Simulation summary

Within RPBE, HfSiC2 (R3m, no. 160) is found to have a theoretical minimum vertical band gap of 1.328 eV. In the lab, RbCl (Fm-3m) shows a band gap of 8.2 eV (NaCl type). rock-salt RbCl (Fm-3m) was studied in HSE06@PBE, where its theoretical minimum vertical band gap equals 6.333 eV.